DFT results

## CoLiSnTi in F-43m, constrained to the LiTiRhSn lattice
DFT-LDA results
bulk elastic modulus: 90 GPa

## RbTl3I4 in Cmmm
HSE06 hybrid DFT results
bulk elastic modulus: 13 GPa

## ordered Mg0.75Cd0.25O in R-3m
MACE-MPA-0 (machine-learned potential) results
bulk elastic modulus: 144 GPa

## CaLa2O4 in Fd-3m, on the lattice of CaY2O4
HSE06 hybrid DFT results
bulk elastic modulus: 185 GPa